With HSE06, we obtain for Ru3Co2Ni2 [Cm] a D(E) averaged from about 0.2 eV below to about 0.2 eV above EF of 0.533 states/eV per atom, a spin polarisation near the Fermi level of -19.49 % and a max. atomic spin moment ms of 2.205 Bohr magnetons.
With PBEsol, we obtain for orthorhombic ZnIn₂Se₂S₂ [Cmm2, No. 35] (remark: doubtful) an εs of 11.
With PBEsol, we obtain for a gold dopant on a palladium site (next to 4 Cu, 4 Mg and 6 Pd) in tetragonal Mg₄Pd₅Cu [P4/mmm, No. 123] (sublattice concentration 1/20) a D(E) averaged from about 0.4 eV below to about 0.4 eV above EF of 0.308 states/eV per atom.
Calculations on the (100) surface of Nb4Pt [Fmmm] (3.4 Å film) with r2SCAN yield a mean nearest-neighbor separation of 2.513 Å, a slab thickness between the outermost nuclei of 1.750 Å and a smallest interatomic separation of 2.414 Å.
Calculations on orthorhombic In₂GaAl₂N₅ [F222, No. 22] with HSE06 yield a cell length a of 4.627 Å, a b of 4.626 Å, a c-axis lattice parameter of 23.26 Å, a crystal density of 5.647 g cm⁻³, a mean nearest-neighbor separation of 1.983 Å and an average distance from In to its 4 nearest neighbors of 2.127 Å.
Calculations on a platinum dopant on a silver site in cubic AgIF₆ [Fm3̄m, No. 225] (sublattice concentration 1/4) with DD-r2SCANH yield a theoretical E_gap (HOMO-LUMO) of 0.000 eV.
With r2SCAN, we obtain for Sn4Si3Ge [P3m1] a CBM effective mass of 0.09 m₀.
Calculations on an aluminum dopant on a tin site in trigonal Ba₃LaSn₂O₉ [P3̄m1, No. 164] (sublattice concentration 1/4) with r2SCAN yield a D(E) averaged from about 0.4 eV below to about 0.4 eV above EF of 0.710 states/eV per atom.
With r2SCAN, we obtain for a neutral zinc-site vacancy (site 4 of 6) in trigonal Zn₃SSe₂ [P3m1, No. 156] (pure-element reservoirs, 36-atom supercell) a formation enthalpy of 4.3 eV.
Calculations on the (101) surface plane of tetragonal Ti₄Ru₅Al [P4/mmm, No. 123] (8.9 Å thin film) with PBEsol yield a D(E) averaged from about 0.2 eV below to about 0.2 eV above EF of 0.460 states/eV per atom.
Calculations on a neutral silver-site vacancy in orthorhombic CsAgSe₄ [P2₁2₁2₁, No. 19] (pure-element reservoirs, 24-atom supercell) with SCAN (remark: doubtful: it includes the strain energy of another functional's geometry) yield a formation enthalpy of 1.0 eV.
In experiments on bulk Y2O3 (Ia-3), the band gap is 5.6 eV (approximate value). Calculations on the (001) surface plane of B-type Y₂O₃ (14.0 Å thin film) with HISS yield a theoretical minimum direct energy gap of 2.393 eV.
With r2SCAN, we obtain for a neutral Al-on-Ge antisite in BaLaAl2Ge2 [P-3m1] (54-atom cell) (remark: doubtful: the cells may differ in a second way, such as a distortion that only some of them made, so their differences needn't come from the stated change) a D(E) averaged from about 0.4 eV below to about 0.4 eV above EF of 0.407 states/eV per atom.
Calculations on YRe4Si2 [P42/mnm] with r2SCAN yield a cell length a of 7.354 Å and a c-axis lattice parameter of 4.131 Å.
Calculations on Y5CS5 [C2/m] with HISS yield a theoretical band-gap energy of 0.0 eV.
With r2SCAN, we obtain for monoclinic ordered MoSe₁.₅Te₀.₅ [C2/m, No. 12] (remark: doubtful: it includes the strain energy of another functional's geometry) a heat of formation of -0.6 eV/atom.
With mTASK, we obtain for Bi substituting for Te in Cs2TeO3 [P3] (1 in 6) a total magnetic moment per cell of 0.998 Bohr magnetons and a max. atomic spin moment ms of 0.267 Bohr magnetons.
With r2SCAN+rVV10, we obtain for a gallium dopant on a silicon site in monoclinic KLaSiSe₄ [P2₁, No. 4] (sublattice concentration 1/4) (remark: doubtful: it includes the strain energy of another functional's geometry) a ΔE_sub of 0.9 eV.
Calculations on Li3AcBi2 [P-3m1] with PBEsol (remark: without LO-TO splitting) yield a top zone-centre optical mode of 342 cm⁻¹.
With LDA, we obtain for a rhodium dopant on an iridium site (next to 6 Al, 4 Ir, 2 Ru and 2 Ti) in orthorhombic Ti₂Ru₃Ir₃Al₄ [Imm2, No. 44] (sublattice concentration 1/6) a D(E) averaged from about 0.4 eV below to about 0.4 eV above EF of 0.287 states/eV per atom.
With optPBE-vdW, we obtain for the (112̄0) surface plane of rhombohedral Ta₃TiC₄ [R3̄m, No. 166] (6.2 Å thin film) a D(E) averaged from about 0.2 eV below to about 0.2 eV above EF of 0.463 states/eV per atom.
With PBEsol, we obtain for a neutral H interstitial in Ta3Nb5As3P5 [Cm] (32-atom cell, from the pure elements) a formation enthalpy of -0.3 eV.
Calculations on a two-dimensional structure of monoclinic SnTeS₄ [C2/m, No. 12] (5L) with LDA (remark: doubtful: the cell may not be fully relaxed) yield a conduction band minimum below the vacuum level of 5.5 eV.
With r2SCAN, we obtain for the (100) surface plane of orthorhombic ScZr₂Co [Pnma, No. 62] (12.3 Å thin film) a WF of 3.5 eV.
With HSE06, we obtain for a neutral Cu vacancy (site 4 of 4) in Cu8In3Sn [Cm] (36-atom cell) a D(E) averaged from about 0.4 eV below to about 0.4 eV above EF of 0.187 states/eV per atom.
With r2SCAN+SOC, we obtain for TiMoAl2 [Imm2] a heat of formation of -0.3 eV/atom.
With HSE06, we obtain for trigonal Ru₂RhCo₃ [P3m1, No. 156] (remark: doubtful: it includes the strain energy of another functional's geometry) a heat of formation of 0.0 eV/atom.
Calculations on Ni2AgIn [P-3m1] with PET-OMat-S (machine-learned potential) yield an elastic stiffness coefficient c44 of 29.88 GPa, a polycrystalline Poisson's ratio ν (Hill average) of 0.330, a longitudinal wave velocity of the polycrystalline aggregate of 4.355 km/s, a transverse sound velocity vt of the polycrystalline aggregate of 2.194 km/s and a Debye temperature from elastic wave velocities of 285.4 K.
Calculations on CuGaGe [F-43m] with HSE06 yield a theoretical band-gap energy of 0.0 eV.
With PBEsol, we obtain for a neutral sulfur-site vacancy in tetragonal FeNi₂S₄ [I4₁/amd, No. 141] (28-atom simulation cell) a D(E) averaged from about 0.4 eV below to about 0.4 eV above EF of 0.598 states/eV per atom, a spin polarisation near the Fermi level of -14.44 %, a total magnetic moment per cell of 3.081 Bohr magnetons and a max. atomic spin moment ms of 2.258 Bohr magnetons.
With HSE06, we obtain for the (112̄0) surface plane of trigonal La₃Bi₂Te [P3̄m1, No. 164] (4.6 Å thin film) a theoretical band-gap energy of 0.0 eV.
With PBEsol, we obtain for a sheet of AgP2F12 a WF of 9.4 eV.